DFT results

[PBEsol on r2SCAN geometries] rhodium aluminide in Pm-3m, no. 221, substitutional Pd impurity at the Rh site (remark: not checked against measurements): solution energy of Pd relative to bulk Pd and bulk Rh = 0.69 eV